DFT results

According to DFT-HSE06, the indium–aluminum complex (In_Hf–Al_Hf) in m-HfO2 (charge -1, spin 1/2, about C1 symmetry, nucleus: O with 1 Al at 1.87 Å and 1 Hf at 2.13 Å, with the most spin) (remark: this charge is never the stable one) has a principal component of A(¹⁷O) with the smallest absolute value of 40.0 MHz, an oxygen-17 hyperfine interaction tensor eigenvalue with the middle absolute value of 40.7 MHz, a ¹⁷O principal hyperfine coupling constant (largest in magnitude) of -242 MHz and a core-polarisation term of the isotropic ¹⁷O HFCC of 80.7 MHz.